DFT results

Calculations on a defect pair of substitutional Si on the In site and a native O interstitial (Si_In–O_i) in bixbyite In2O3 [#206] (charge -1, C1 symmetry) with PBEsol at r²SCAN's lattice (remark: further local modes may be missing) yield an average Si–O bond length over 4 bonds to the defect Si of 1.656 Å.